Relaxed structures from a DFT study of the reaction O-H* + O-Zr(OH)3* → (O)2Zr(OH)2* + H2O (condensation; following O-H* + ZrCl4 → O-ZrCl3* + HCl and then O-ZrCl3* + H2O → O-ZrCl2(OH)* + HCl and then O-ZrCl2(OH)* + H2O → O-ZrCl(OH)2* + HCl and then O-ZrCl(OH)2* + H2O → O-Zr(OH)3* + HCl; the grafted Zr is bonded to one O and two OH of the surface) on hydroxylated α-Al2O3(0001), with 15.3 bridging OH per nm²

They can include metastable forms, forms that only their symmetry keeps from distorting, and reference structures, such as a clean host or a free molecule. Many lattices were held, and may come from another functional. Learned potentials proposed many of the starting structures, and made any amorphous part.

A slab (49 Al, 1 Cl, 22 H, 86 O and 1 Zr atoms), relaxed in r2SCAN+rVV10 with the first 35 atoms held:
159
Lattice="12.5758 0 0 -6.2879 10.891 0 0 0 22.5" pbc="T T F"
Al 0.001 0 6
Al 8.085 1.556 6
Al 3.594 3.112 6
Al -0.897 4.668 6
Al 7.187 6.224 6
Al 2.696 7.78 6
Al -1.796 9.335 6
O 11.002 0.59 6.137
O 1.299 1.069 6.137
O 3.871 1.453 6.137
O 6.511 2.146 6.137
O 9.383 2.625 6.137
O -0.621 3.009 6.137
O 2.019 3.702 6.137
O 4.892 4.181 6.137
O 7.464 4.565 6.137
O -2.472 5.258 6.137
O 0.401 5.737 6.137
O 2.972 6.121 6.137
O 5.612 6.814 6.137
O -4.091 7.293 6.137
O -1.519 7.677 6.137
O 1.121 8.369 6.137
O 3.994 8.848 6.137
O 6.565 9.233 6.137
O -3.37 9.925 6.137
O -0.498 10.404 6.137
O 2.074 10.788 6.137
Al 5.39 1.038 7.002
Al 0.899 2.594 7.002
Al 8.984 4.149 7.002
Al 4.492 5.705 7.002
Al 0.001 7.261 7.002
Al -4.49 8.817 7.002
Al 3.594 10.373 7.002
Al 2.694 0.517 7.279
Al 10.78 2.073 7.28
Al 6.291 3.631 7.279
Al 1.796 5.187 7.274
Al -2.695 6.744 7.278
Al 5.392 8.299 7.281
Al 0.899 9.856 7.279
O 4.276 0.069 8.28
O 6.789 0.561 8.278
O 9.601 0.932 8.278
O -0.213 1.618 8.28
O 2.297 2.113 8.273
O 5.11 2.489 8.278
O 7.871 3.179 8.282
O 10.381 3.669 8.277
O 0.615 4.043 8.275
O 3.379 4.734 8.275
O 5.89 5.225 8.279
O 8.702 5.598 8.28
O -1.119 6.293 8.272
O 1.396 6.786 8.273
O 4.208 7.154 8.277
O 6.972 7.845 8.28
O -3.094 8.338 8.276
O -0.287 8.714 8.278
O 2.479 9.404 8.28
O 4.991 9.892 8.28
O -4.774 10.264 8.278
Al 3.597 3.108 9.133
Al -0.904 4.668 9.143
Al 2.694 7.783 9.148
Al 8.09 1.556 9.153
Al 7.191 6.223 9.151
Al -1.804 9.339 9.154
Al -6.284 10.882 9.158
Al 5.391 1.037 9.612
Al 0.896 2.575 9.602
Al 8.985 4.151 9.615
Al 4.497 5.71 9.601
Al -0.014 7.281 9.594
Al -4.492 8.816 9.616
Al 3.596 10.371 9.612
O 2.211 3.597 10.438
O 0.197 5.639 10.424
O 2.958 6.336 10.444
O 8.366 0.128 10.46
O 11.189 0.475 10.468
O 1.117 0.952 10.462
O 3.864 1.674 10.459
O 6.697 2.038 10.468
O 9.204 2.524 10.47
O -0.61 3.227 10.461
O 4.699 4.078 10.468
O 7.463 4.79 10.467
O -2.279 5.137 10.474
O 5.8 6.702 10.46
O 8.305 7.182 10.468
O -1.524 7.899 10.462
O 1.304 8.259 10.463
O 3.807 8.732 10.464
O 6.564 9.45 10.47
O -3.182 9.81 10.469
O -0.678 10.297 10.462
Al 1.76 5.188 11.259
Al 2.699 0.506 11.417
Al 10.789 2.069 11.396
Al 6.294 3.632 11.397
Al -2.688 6.729 11.399
Al 5.389 8.289 11.415
Al 0.911 9.867 11.385
Al 12.557 0.009 11.728
Al 8.071 1.587 11.724
Al 3.581 3.107 11.686
Al -0.865 4.652 11.721
Al 7.163 6.245 11.714
Al 2.685 7.805 11.724
Al -1.799 9.343 11.719
O -1.268 6.213 12.549
O 4.204 7.305 12.538
O 6.944 0.454 12.606
O 9.609 1.112 12.573
O -0.41 1.537 12.621
O 2.428 2.028 12.553
H 0.353 2.141 12.637
O 5.105 2.672 12.56
O 7.658 3.106 12.629
O -1.994 3.549 12.63
O 0.686 4.322 12.611
O 3.19 4.691 12.604
O 6.013 5.124 12.59
H 3.964 5.3 12.619
O 8.691 5.772 12.596
O 1.545 6.668 12.613
H 0.629 7.02 12.598
O 6.766 7.759 12.627
O -2.935 8.217 12.606
H 7.508 8.389 12.649
O -0.247 8.88 12.567
O 2.275 9.327 12.614
O 5.128 9.776 12.598
O -4.767 10.438 12.583
O -2.216 10.858 12.625
H 4.809 0.599 12.671
H 8.4 3.734 12.675
H 3.043 9.925 12.651
H 7.337 0.168 13.435
H 9.772 1.375 13.479
H 2.496 2.002 13.517
H 5.264 2.849 13.487
H -1.584 3.256 13.45
H 6.336 4.873 13.46
H -1.353 6.145 13.508
H 8.75 6.106 13.493
H 4.248 7.234 13.5
H -2.609 8.045 13.493
H -0.104 9.151 13.476
H 5.436 9.48 13.458
H -4.599 10.707 13.487
Zr 1.715 4.97 14.225
O 3.154 6.161 15.006
O 2.118 3.217 15.095
Cl -0.196 5.864 15.519
H 2.993 6.851 15.655
H 2.579 3.08 15.926

A slab (49 Al, 1 Cl, 22 H, 86 O and 1 Zr atoms), relaxed in r2SCAN+rVV10 with the first 35 atoms held:
159
Lattice="12.5758 0 0 -6.2879 10.891 0 0 0 22.5" pbc="T T F"
Al 0.001 0 6
Al 8.085 1.556 6
Al 3.594 3.112 6
Al -0.897 4.668 6
Al 7.187 6.224 6
Al 2.696 7.78 6
Al -1.796 9.335 6
O 11.002 0.59 6.137
O 1.299 1.069 6.137
O 3.871 1.453 6.137
O 6.511 2.146 6.137
O 9.383 2.625 6.137
O -0.621 3.009 6.137
O 2.019 3.702 6.137
O 4.892 4.181 6.137
O 7.464 4.565 6.137
O -2.472 5.258 6.137
O 0.401 5.737 6.137
O 2.972 6.121 6.137
O 5.612 6.814 6.137
O -4.091 7.293 6.137
O -1.519 7.677 6.137
O 1.121 8.369 6.137
O 3.994 8.848 6.137
O 6.565 9.233 6.137
O -3.37 9.925 6.137
O -0.498 10.404 6.137
O 2.074 10.788 6.137
Al 5.39 1.038 7.002
Al 0.899 2.594 7.002
Al 8.984 4.149 7.002
Al 4.492 5.705 7.002
Al 0.001 7.261 7.002
Al -4.49 8.817 7.002
Al 3.594 10.373 7.002
Al 2.695 0.517 7.279
Al 10.78 2.073 7.279
Al 6.291 3.631 7.279
Al 1.797 5.187 7.274
Al -2.695 6.744 7.279
Al 5.392 8.299 7.281
Al 0.898 9.856 7.279
O 4.276 0.069 8.281
O 6.788 0.561 8.278
O 9.6 0.933 8.277
O -0.213 1.618 8.279
O 2.297 2.113 8.273
O 5.108 2.489 8.279
O 7.87 3.179 8.281
O 10.38 3.67 8.276
O 0.615 4.043 8.273
O 3.379 4.734 8.276
O 5.89 5.225 8.279
O 8.702 5.599 8.28
O -1.118 6.293 8.273
O 1.397 6.785 8.274
O 4.208 7.154 8.277
O 6.973 7.844 8.28
O -3.093 8.338 8.278
O -0.286 8.713 8.279
O 2.478 9.404 8.279
O 4.991 9.892 8.278
O -4.773 10.264 8.277
Al 3.596 3.108 9.137
Al -0.903 4.667 9.139
Al 2.695 7.783 9.147
Al 8.088 1.557 9.153
Al 7.192 6.224 9.153
Al -1.803 9.339 9.155
Al -6.283 10.882 9.156
Al 5.39 1.038 9.614
Al 0.895 2.574 9.602
Al 8.983 4.153 9.615
Al 4.499 5.708 9.601
Al -0.015 7.279 9.596
Al -4.489 8.815 9.616
Al 3.595 10.372 9.61
O 2.21 3.596 10.436
O 0.2 5.637 10.424
O 2.962 6.339 10.449
O 8.365 0.128 10.457
O 11.189 0.474 10.464
O 1.116 0.952 10.462
O 3.864 1.676 10.464
O 6.695 2.038 10.47
O 9.202 2.523 10.468
O -0.615 3.226 10.455
O 4.697 4.079 10.471
O 7.462 4.79 10.467
O -2.28 5.142 10.475
O 5.801 6.703 10.457
O 8.306 7.183 10.471
O -1.523 7.898 10.467
O 1.304 8.255 10.466
O 3.807 8.733 10.458
O 6.565 9.451 10.467
O -3.181 9.811 10.471
O -0.678 10.297 10.463
Al 1.765 5.185 11.257
Al 2.7 0.509 11.419
Al 10.786 2.065 11.392
Al 6.292 3.633 11.402
Al -2.687 6.731 11.411
Al 5.391 8.291 11.404
Al 0.913 9.866 11.383
Al 12.557 0.008 11.725
Al 8.069 1.587 11.724
Al 3.578 3.115 11.696
Al -0.884 4.653 11.71
Al 7.162 6.245 11.716
Al 2.69 7.803 11.723
Al -1.798 9.345 11.72
O 4.212 7.303 12.537
O 6.945 0.45 12.607
O 9.608 1.106 12.567
O -0.414 1.535 12.618
O 2.425 2.029 12.556
H 0.351 2.136 12.633
O 5.103 2.675 12.566
O 7.658 3.104 12.629
O -2.004 3.543 12.621
O 0.669 4.299 12.586
O 3.162 4.692 12.612
O 6.014 5.124 12.587
H 3.926 5.312 12.637
O 8.69 5.771 12.594
O -1.269 6.201 12.563
O 1.549 6.665 12.628
H 0.644 7.048 12.615
O 6.764 7.762 12.624
O -2.932 8.218 12.611
O -0.246 8.878 12.573
O 2.277 9.325 12.608
O 5.127 9.774 12.593
O -4.768 10.439 12.582
O -2.215 10.859 12.627
H 4.807 0.604 12.675
H 8.4 3.732 12.673
H 7.506 8.391 12.65
H 3.043 9.925 12.651
H 7.345 0.169 13.435
H -1.6 3.256 13.446
H 9.776 1.361 13.475
H 2.473 2.011 13.521
H 5.259 2.86 13.492
H 6.321 4.886 13.466
H -1.245 6.145 13.529
H 8.761 6.089 13.496
H 4.302 7.364 13.494
H -2.592 8.032 13.488
H -0.1 9.184 13.47
H 5.434 9.49 13.458
H -4.602 10.708 13.487
Zr 1.581 4.956 14.217
O 2.004 3.211 15.098
O -0.078 5.702 15.073
Cl 3.294 6.286 15.461
H -0.161 6.091 15.946
H 2.399 3.068 15.96

A slab (49 Al, 23 H, 87 O and 1 Zr atoms), relaxed in r2SCAN+rVV10 with the first 35 atoms held:
160
Lattice="12.5758 0 0 -6.2879 10.891 0 0 0 22.5" pbc="T T F"
Al 0.001 0 6
Al 8.085 1.556 6
Al 3.594 3.112 6
Al -0.897 4.668 6
Al 7.187 6.224 6
Al 2.696 7.78 6
Al -1.796 9.335 6
O 11.002 0.59 6.137
O 1.299 1.069 6.137
O 3.871 1.453 6.137
O 6.511 2.146 6.137
O 9.383 2.625 6.137
O -0.621 3.009 6.137
O 2.019 3.702 6.137
O 4.892 4.181 6.137
O 7.464 4.565 6.137
O -2.472 5.258 6.137
O 0.401 5.737 6.137
O 2.972 6.121 6.137
O 5.612 6.814 6.137
O -4.091 7.293 6.137
O -1.519 7.677 6.137
O 1.121 8.369 6.137
O 3.994 8.848 6.137
O 6.565 9.233 6.137
O -3.37 9.925 6.137
O -0.498 10.404 6.137
O 2.074 10.788 6.137
Al 5.39 1.038 7.002
Al 0.899 2.594 7.002
Al 8.984 4.149 7.002
Al 4.492 5.705 7.002
Al 0.001 7.261 7.002
Al -4.49 8.817 7.002
Al 3.594 10.373 7.002
Al 2.695 0.517 7.279
Al 10.78 2.074 7.279
Al 6.291 3.631 7.279
Al 1.796 5.187 7.275
Al -2.695 6.743 7.278
Al 5.392 8.298 7.281
Al 0.899 9.856 7.279
O 4.276 0.069 8.281
O 6.789 0.561 8.278
O 9.6 0.932 8.278
O -0.213 1.617 8.278
O 2.297 2.112 8.272
O 5.108 2.489 8.279
O 7.87 3.179 8.281
O 10.38 3.67 8.275
O 0.615 4.042 8.271
O 3.38 4.735 8.277
O 5.89 5.226 8.279
O 8.701 5.599 8.279
O -1.119 6.294 8.27
O 1.398 6.787 8.274
O 4.207 7.154 8.28
O 6.973 7.844 8.281
O -3.093 8.338 8.278
O -0.286 8.714 8.279
O 2.479 9.403 8.281
O 4.991 9.891 8.279
O -4.773 10.264 8.277
Al 3.595 3.108 9.139
Al -0.903 4.668 9.139
Al 2.694 7.782 9.15
Al 8.089 1.557 9.152
Al 7.192 6.222 9.152
Al -1.802 9.339 9.155
Al -6.282 10.884 9.154
Al 5.389 1.038 9.613
Al 0.895 2.578 9.602
Al 8.985 4.152 9.614
Al 4.495 5.707 9.603
Al -0.014 7.278 9.595
Al -4.488 8.815 9.615
Al 3.595 10.372 9.611
O -0.619 3.225 10.448
O 2.213 3.595 10.434
O 0.199 5.638 10.415
O 8.366 0.125 10.462
O 11.189 0.474 10.466
O 1.117 0.953 10.461
O 3.865 1.677 10.463
O 6.697 2.037 10.469
O 9.201 2.521 10.467
O 4.699 4.081 10.473
O 7.463 4.789 10.466
O -2.281 5.143 10.47
O 2.961 6.337 10.458
O 5.8 6.702 10.46
O 8.305 7.183 10.473
O -1.522 7.898 10.468
O 1.304 8.258 10.469
O 3.805 8.733 10.466
O 6.566 9.451 10.466
O -3.182 9.811 10.471
O -0.678 10.298 10.463
Al 1.755 5.178 11.277
Al 2.7 0.512 11.42
Al 10.787 2.069 11.394
Al 6.292 3.632 11.397
Al -2.684 6.727 11.41
Al 5.392 8.294 11.393
Al 0.911 9.864 11.385
Al 12.558 0.015 11.722
Al 8.071 1.586 11.722
Al 3.576 3.118 11.698
Al -0.877 4.654 11.708
Al 7.164 6.244 11.715
Al 2.68 7.793 11.727
Al -1.801 9.344 11.718
O 4.213 7.294 12.542
O 6.949 0.45 12.609
O 9.608 1.105 12.571
O -0.414 1.539 12.617
O 2.431 2.026 12.561
H 0.341 2.154 12.634
O 5.106 2.672 12.563
O 7.662 3.104 12.629
O -2.01 3.548 12.613
O 0.668 4.299 12.569
O 3.164 4.687 12.622
O 6.026 5.12 12.601
H 3.921 5.311 12.64
O 8.69 5.773 12.596
O -1.27 6.203 12.565
O 1.534 6.661 12.621
H 0.62 7.018 12.598
O 6.759 7.761 12.628
O -2.931 8.216 12.614
O -0.25 8.886 12.576
O 2.28 9.316 12.627
O 5.134 9.773 12.596
O -4.77 10.438 12.583
O -2.215 10.858 12.627
H 4.804 0.606 12.672
H 8.411 3.725 12.665
H 7.504 8.389 12.654
H 3.045 9.919 12.653
H 7.355 0.176 13.436
H 6.394 4.842 13.445
H 5.493 9.491 13.442
H 9.779 1.384 13.472
H 2.508 2.01 13.526
H 5.249 2.868 13.489
H -1.613 3.302 13.455
H -1.261 6.068 13.528
H 8.768 6.099 13.494
H 4.38 7.372 13.482
H -2.558 8.012 13.475
H -0.122 9.216 13.467
H -4.602 10.727 13.483
Zr 1.582 4.939 14.256
O -0.249 5.426 15.022
O 2.173 3.217 15.119
H 2.672 7.247 15.126
O 2.671 6.295 15.243
H -0.338 5.812 15.897
H 2.58 3.093 15.978

A slab (49 Al, 23 H, 87 O and 1 Zr atoms), relaxed in r2SCAN+rVV10 with the first 35 atoms held:
160
Lattice="12.5758 0 0 -6.2879 10.891 0 0 0 22.5" pbc="T T F"
Al 0.001 0 6
Al 8.085 1.556 6
Al 3.594 3.112 6
Al -0.897 4.668 6
Al 7.187 6.224 6
Al 2.696 7.78 6
Al -1.796 9.335 6
O 11.002 0.59 6.137
O 1.299 1.069 6.137
O 3.871 1.453 6.137
O 6.511 2.146 6.137
O 9.383 2.625 6.137
O -0.621 3.009 6.137
O 2.019 3.702 6.137
O 4.892 4.181 6.137
O 7.464 4.565 6.137
O -2.472 5.258 6.137
O 0.401 5.737 6.137
O 2.972 6.121 6.137
O 5.612 6.814 6.137
O -4.091 7.293 6.137
O -1.519 7.677 6.137
O 1.121 8.369 6.137
O 3.994 8.848 6.137
O 6.565 9.233 6.137
O -3.37 9.925 6.137
O -0.498 10.404 6.137
O 2.074 10.788 6.137
Al 5.39 1.038 7.002
Al 0.899 2.594 7.002
Al 8.984 4.149 7.002
Al 4.492 5.705 7.002
Al 0.001 7.261 7.002
Al -4.49 8.817 7.002
Al 3.594 10.373 7.002
Al 2.694 0.517 7.279
Al 10.78 2.073 7.28
Al 6.291 3.631 7.279
Al 1.796 5.187 7.275
Al -2.695 6.743 7.279
Al 5.392 8.299 7.281
Al 0.899 9.856 7.278
O 4.276 0.069 8.28
O 6.788 0.561 8.277
O 9.601 0.933 8.277
O -0.213 1.617 8.28
O 2.297 2.111 8.272
O 5.109 2.489 8.279
O 7.87 3.179 8.281
O 10.381 3.671 8.277
O 0.615 4.042 8.273
O 3.379 4.734 8.274
O 5.89 5.226 8.28
O 8.702 5.599 8.281
O -1.119 6.293 8.272
O 1.397 6.786 8.271
O 4.208 7.154 8.278
O 6.972 7.844 8.282
O -3.094 8.338 8.278
O -0.287 8.714 8.278
O 2.479 9.404 8.28
O 4.991 9.892 8.279
O -4.773 10.263 8.279
Al 3.595 3.109 9.135
Al -0.902 4.668 9.144
Al 2.693 7.781 9.147
Al 8.09 1.557 9.151
Al 7.191 6.223 9.153
Al -1.803 9.338 9.153
Al -6.283 10.882 9.158
Al 5.39 1.038 9.611
Al 0.896 2.576 9.601
Al 8.986 4.154 9.615
Al 4.495 5.71 9.603
Al -0.015 7.278 9.595
Al -4.492 8.815 9.617
Al 3.597 10.371 9.611
O 2.212 3.593 10.434
O 0.2 5.638 10.419
O 2.956 6.336 10.446
O 8.366 0.13 10.456
O 11.19 0.475 10.468
O 1.117 0.953 10.463
O 3.865 1.675 10.462
O 6.696 2.038 10.468
O 9.202 2.524 10.468
O -0.613 3.226 10.455
O 4.699 4.079 10.469
O 7.463 4.79 10.466
O -2.278 5.141 10.478
O 5.797 6.702 10.466
O 8.305 7.183 10.473
O -1.523 7.899 10.467
O 1.302 8.259 10.462
O 3.807 8.732 10.462
O 6.564 9.45 10.472
O -3.182 9.81 10.47
O -0.679 10.298 10.462
Al 1.759 5.181 11.269
Al 2.701 0.509 11.414
Al 10.789 2.07 11.391
Al 6.292 3.633 11.394
Al -2.685 6.727 11.409
Al 5.386 8.289 11.418
Al 0.912 9.867 11.378
Al 12.557 0.01 11.728
Al 8.07 1.587 11.721
Al 3.577 3.116 11.691
Al -0.868 4.654 11.72
Al 7.161 6.246 11.716
Al 2.685 7.804 11.72
Al -1.8 9.344 11.717
O 4.199 7.307 12.547
O 6.947 0.452 12.608
O 9.608 1.109 12.569
O -0.409 1.539 12.623
O 2.428 2.028 12.561
H 0.351 2.149 12.635
O 5.104 2.671 12.56
O 7.66 3.105 12.629
O -2 3.544 12.624
O 0.681 4.317 12.59
O 3.169 4.686 12.606
O 6.023 5.118 12.599
H 3.931 5.305 12.635
O 8.689 5.77 12.595
O -1.272 6.204 12.564
O 1.544 6.679 12.618
H 0.634 7.047 12.598
O 6.765 7.761 12.631
O -2.931 8.217 12.614
H 7.508 8.39 12.649
O -0.249 8.882 12.573
O 2.274 9.33 12.605
O 5.128 9.778 12.599
H 3.042 9.928 12.645
O -4.765 10.436 12.58
O -2.215 10.859 12.627
H 4.808 0.603 12.669
H 8.406 3.729 12.666
H 7.362 0.162 13.425
H -1.582 3.253 13.441
H 6.389 4.841 13.443
H 9.771 1.381 13.473
H 2.529 1.982 13.519
H 5.257 2.86 13.486
H -1.218 6.149 13.529
H 8.768 6.101 13.492
H 4.204 7.288 13.512
H -2.567 8.019 13.479
H -0.103 9.206 13.464
H 5.431 9.479 13.46
H -4.591 10.7 13.484
Zr 1.636 5.016 14.243
O 3.067 6.256 15.015
O -0.057 5.743 15.087
O 2.074 3.314 15.201
H 3.622 5.959 15.741
H -0.065 6.359 15.823
H 1.842 2.88 16.022

A slab (49 Al, 23 H, 87 O and 1 Zr atoms), relaxed in r2SCAN+rVV10 with the first 35 atoms held:
160
Lattice="12.5758 0 0 -6.2879 10.891 0 0 0 22.5" pbc="T T F"
Al 0.001 0 6
Al 8.085 1.556 6
Al 3.594 3.112 6
Al -0.897 4.668 6
Al 7.187 6.224 6
Al 2.696 7.78 6
Al -1.796 9.335 6
O 11.002 0.59 6.137
O 1.299 1.069 6.137
O 3.871 1.453 6.137
O 6.511 2.146 6.137
O 9.383 2.625 6.137
O -0.621 3.009 6.137
O 2.019 3.702 6.137
O 4.892 4.181 6.137
O 7.464 4.565 6.137
O -2.472 5.258 6.137
O 0.401 5.737 6.137
O 2.972 6.121 6.137
O 5.612 6.814 6.137
O -4.091 7.293 6.137
O -1.519 7.677 6.137
O 1.121 8.369 6.137
O 3.994 8.848 6.137
O 6.565 9.233 6.137
O -3.37 9.925 6.137
O -0.498 10.404 6.137
O 2.074 10.788 6.137
Al 5.39 1.038 7.002
Al 0.899 2.594 7.002
Al 8.984 4.149 7.002
Al 4.492 5.705 7.002
Al 0.001 7.261 7.002
Al -4.49 8.817 7.002
Al 3.594 10.373 7.002
Al 2.694 0.517 7.279
Al 10.78 2.073 7.28
Al 6.291 3.631 7.279
Al 1.796 5.187 7.274
Al -2.695 6.744 7.279
Al 5.392 8.298 7.282
Al 0.899 9.856 7.278
O 4.276 0.069 8.281
O 6.788 0.561 8.278
O 9.601 0.933 8.277
O -0.213 1.617 8.28
O 2.297 2.111 8.272
O 5.109 2.489 8.279
O 7.87 3.179 8.281
O 10.381 3.671 8.277
O 0.615 4.042 8.272
O 3.38 4.734 8.274
O 5.89 5.226 8.28
O 8.702 5.599 8.281
O -1.119 6.293 8.272
O 1.397 6.786 8.271
O 4.208 7.154 8.278
O 6.972 7.844 8.282
O -3.094 8.338 8.278
O -0.287 8.714 8.278
O 2.479 9.403 8.279
O 4.992 9.892 8.28
O -4.773 10.264 8.279
Al 3.595 3.109 9.135
Al -0.901 4.669 9.143
Al 2.694 7.782 9.147
Al 8.09 1.557 9.151
Al 7.191 6.223 9.153
Al -1.804 9.338 9.153
Al -6.283 10.882 9.158
Al 5.39 1.038 9.611
Al 0.896 2.575 9.601
Al 8.986 4.154 9.615
Al 4.495 5.71 9.603
Al -0.014 7.278 9.595
Al -4.492 8.814 9.617
Al 3.597 10.371 9.611
O 2.212 3.593 10.433
O 0.2 5.639 10.419
O 2.957 6.337 10.446
O 8.366 0.13 10.457
O 11.19 0.475 10.468
O 1.117 0.953 10.464
O 3.865 1.675 10.462
O 6.697 2.038 10.468
O 9.203 2.525 10.468
O -0.613 3.226 10.456
O 4.699 4.079 10.469
O 7.463 4.79 10.466
O -2.278 5.141 10.478
O 5.797 6.702 10.466
O 8.305 7.183 10.473
O -1.523 7.899 10.467
O 1.303 8.26 10.461
O 3.807 8.732 10.462
O 6.564 9.45 10.472
O -3.182 9.81 10.471
O -0.679 10.299 10.462
Al 1.76 5.181 11.267
Al 2.7 0.509 11.415
Al 10.789 2.07 11.392
Al 6.292 3.633 11.393
Al -2.685 6.728 11.409
Al 5.386 8.289 11.419
Al 0.912 9.867 11.378
Al 12.557 0.01 11.728
Al 8.07 1.587 11.721
Al 3.578 3.116 11.691
Al -0.868 4.655 11.72
Al 7.162 6.246 11.717
Al 2.685 7.804 11.719
Al -1.8 9.344 11.718
O 4.199 7.307 12.547
O 6.947 0.452 12.608
O 9.609 1.11 12.57
O -0.408 1.539 12.622
O 2.428 2.029 12.562
H 0.352 2.148 12.633
O 5.105 2.671 12.559
O 7.66 3.105 12.629
O -1.997 3.544 12.625
O 0.681 4.318 12.589
O 3.169 4.686 12.604
O 6.022 5.119 12.598
H 3.931 5.305 12.634
O 8.69 5.77 12.595
O -1.271 6.205 12.564
O 1.543 6.68 12.617
H 0.634 7.049 12.598
O 6.765 7.761 12.632
O -2.932 8.218 12.613
H 7.508 8.39 12.65
O -0.248 8.882 12.573
O 2.274 9.33 12.605
O 5.128 9.778 12.599
H 3.043 9.927 12.646
O -4.766 10.437 12.581
O -2.215 10.859 12.627
H 4.808 0.603 12.67
H 8.406 3.73 12.666
H 7.364 0.161 13.425
H -1.576 3.253 13.44
H 6.386 4.842 13.443
H 9.771 1.383 13.474
H 2.523 1.99 13.521
H 5.261 2.856 13.485
H 8.769 6.098 13.492
H -1.219 6.152 13.53
H 4.201 7.286 13.513
H -2.57 8.021 13.48
H -0.102 9.203 13.465
H 5.432 9.48 13.46
H -4.594 10.707 13.485
Zr 1.634 5.021 14.24
O 3.064 6.256 15.016
O -0.057 5.747 15.091
O 2.08 3.317 15.192
H 3.64 5.964 15.727
H -0.074 6.344 15.842
H 1.935 2.915 16.048

A slab (49 Al, 23 H, 87 O and 1 Zr atoms), relaxed in r2SCAN+rVV10 with the first 35 atoms held:
160
Lattice="12.5758 0 0 -6.2879 10.891 0 0 0 22.5" pbc="T T F"
Al 0.001 0 6
Al 8.085 1.556 6
Al 3.594 3.112 6
Al -0.897 4.668 6
Al 7.187 6.224 6
Al 2.696 7.78 6
Al -1.796 9.335 6
O 11.002 0.59 6.137
O 1.299 1.069 6.137
O 3.871 1.453 6.137
O 6.511 2.146 6.137
O 9.383 2.625 6.137
O -0.621 3.009 6.137
O 2.019 3.702 6.137
O 4.892 4.181 6.137
O 7.464 4.565 6.137
O -2.472 5.258 6.137
O 0.401 5.737 6.137
O 2.972 6.121 6.137
O 5.612 6.814 6.137
O -4.091 7.293 6.137
O -1.519 7.677 6.137
O 1.121 8.369 6.137
O 3.994 8.848 6.137
O 6.565 9.233 6.137
O -3.37 9.925 6.137
O -0.498 10.404 6.137
O 2.074 10.788 6.137
Al 5.39 1.038 7.002
Al 0.899 2.594 7.002
Al 8.984 4.149 7.002
Al 4.492 5.705 7.002
Al 0.001 7.261 7.002
Al -4.49 8.817 7.002
Al 3.594 10.373 7.002
Al 2.695 0.517 7.279
Al 10.78 2.074 7.279
Al 6.291 3.631 7.279
Al 1.796 5.187 7.275
Al -2.695 6.743 7.278
Al 5.392 8.298 7.281
Al 0.899 9.856 7.279
O 4.276 0.069 8.281
O 6.789 0.561 8.278
O 9.6 0.932 8.278
O -0.213 1.617 8.277
O 2.297 2.112 8.272
O 5.108 2.489 8.279
O 7.87 3.179 8.281
O 10.38 3.67 8.274
O 0.615 4.042 8.271
O 3.38 4.735 8.277
O 5.89 5.226 8.279
O 8.701 5.599 8.279
O -1.119 6.294 8.27
O 1.398 6.787 8.274
O 4.207 7.154 8.28
O 6.973 7.844 8.281
O -3.093 8.338 8.278
O -0.286 8.714 8.279
O 2.479 9.403 8.281
O 4.991 9.891 8.279
O -4.773 10.264 8.277
Al 3.595 3.108 9.139
Al -0.902 4.668 9.139
Al 2.694 7.782 9.15
Al 8.089 1.556 9.152
Al 7.192 6.222 9.152
Al -1.802 9.338 9.154
Al -6.283 10.884 9.154
Al 5.389 1.038 9.613
Al 0.895 2.577 9.602
Al 8.985 4.152 9.614
Al 4.495 5.707 9.603
Al -0.014 7.278 9.595
Al -4.488 8.815 9.615
Al 3.595 10.372 9.611
O -0.619 3.225 10.448
O 2.213 3.595 10.434
O 0.199 5.638 10.416
O 8.366 0.125 10.462
O 11.189 0.473 10.466
O 1.117 0.953 10.461
O 3.865 1.676 10.463
O 6.697 2.037 10.469
O 9.201 2.522 10.467
O 4.699 4.081 10.474
O 7.463 4.789 10.466
O -2.281 5.143 10.47
O 2.96 6.337 10.458
O 5.8 6.702 10.46
O 8.305 7.183 10.473
O -1.522 7.898 10.468
O 1.303 8.258 10.469
O 3.804 8.733 10.466
O 6.566 9.451 10.465
O -3.182 9.81 10.471
O -0.678 10.297 10.462
Al 1.754 5.178 11.277
Al 2.7 0.511 11.419
Al 10.788 2.069 11.394
Al 6.292 3.632 11.397
Al -2.684 6.727 11.41
Al 5.392 8.294 11.393
Al 0.911 9.864 11.385
Al 12.559 0.014 11.722
Al 8.071 1.586 11.722
Al 3.576 3.118 11.698
Al -0.877 4.654 11.708
Al 7.164 6.244 11.715
Al 2.68 7.792 11.727
Al -1.801 9.344 11.718
O 4.213 7.294 12.541
O 6.949 0.45 12.608
O 9.608 1.105 12.571
O -0.413 1.538 12.617
O 2.43 2.025 12.56
H 0.341 2.154 12.634
O 5.106 2.672 12.563
O 7.662 3.104 12.629
O -2.01 3.547 12.614
O 0.668 4.298 12.568
O 3.164 4.686 12.623
O 6.025 5.12 12.601
H 3.922 5.309 12.643
O 8.69 5.772 12.595
O -1.27 6.202 12.566
O 1.535 6.66 12.623
H 0.621 7.017 12.6
O 6.759 7.761 12.627
O -2.931 8.216 12.615
O -0.25 8.885 12.576
O 2.28 9.316 12.626
O 5.133 9.773 12.595
O -4.77 10.437 12.583
O -2.215 10.858 12.626
H 4.804 0.606 12.672
H 8.41 3.726 12.666
H 7.503 8.389 12.654
H 3.046 9.919 12.652
H 7.355 0.176 13.436
H 6.391 4.843 13.446
H 5.486 9.492 13.444
H 9.777 1.385 13.472
H 2.505 2.01 13.525
H 5.251 2.864 13.489
H -1.611 3.3 13.455
H -1.26 6.068 13.528
H 8.769 6.096 13.494
H 4.378 7.372 13.482
H -2.557 8.011 13.475
H -0.121 9.215 13.467
H -4.602 10.725 13.482
Zr 1.582 4.935 14.256
O -0.248 5.431 15.02
O 2.16 3.207 15.116
H 2.686 7.232 15.169
O 2.677 6.277 15.253
H -0.339 5.812 15.897
H 2.57 3.084 15.974
